Compound, Space group, Method, Formation energy [eV per atom]
RbNaSe, P4/nmm, PBEsol, -1.09